First-principles data

formula	space group	theory	remark	mean electron mass [m_e]
Ag2CdTiS2Se2	Fmm2	PBEsol	-	0.92
Ba2TiOS3	Immm	PBEsol	-	0.88
K2RbNbO4	I-4	PBEsol	-	0.61
CaMgSe2	R-3m	PBEsol+D3(BJ)	-	0.39
Ca3LaY3O9	R3	r2SCAN	-	0.54
RbSnH2	C2	BEEF-vdW	-	0.40
ordered Ga0.8Al0.2P0.4As0.6	R3m	PBEsol	-	0.07
MgSc2SnO6	R3	r2SCAN	-	0.57
Li2GeN2	I4/mmm	AM05	-	0.46
Pb2OSe	I-42d	HSE06	-	0.37
ordered Mg0.25Cd0.5Zn0.25O	Pm	LDA	-	0.14
Ca2BiIO6	R3	GAM	-	0.79
LaScGeO5	C2/c	r²SCAN+D3(BJ)-ATM	-	0.55
MgB2S4	I4/m	r2SCAN	-	0.61
ordered Mg0.5Hg0.25Zn0.25Te	I-42m	r2SCAN	-	0.14
Ge7S5SeTe	R3m	PBEsol	doubtful: the gap is so narrow that the bands may be inverted	0.13
Na3LiSn2O6	P1	PBEsol	-	0.39
Ca2ZrO4	Pbam	r²SCAN+D3(BJ)-ATM	-	0.96
Cs2SCl4Br2	I4/mmm	HSE06	-	0.65
NaSbTe2	P4mm	HSE06	-	0.08
MgScIrSi	F-43m	PBEsol	-	0.33
LiSr2CuBi2	P-6m2	HSE06	-	0.04
MgTl2S4	R-3m	BEEF-vdW	-	0.13
NaAg3TiS4	P-43m	r2SCAN	doubtful	1.91
Sn6SiS8	F-43m	r²SCAN+rVV10	-	0.40
Cu2HfS3	C2/m	r2SCAN	-	0.81
BeHg2Te3	Cmc21	HISS	-	0.10
Cs2OsO2Br4	C2/m	HSE06	-	0.96
Ag6As2O6SeS	R3	r²SCAN+D3(BJ)	-	0.23
CaMg2Se3	Immm	PBEsol	-	0.17
B4NPAs2	P-4m2	TASK	-	0.30
ordered Sc0.5In0.5N	P3m1	WC	-	0.19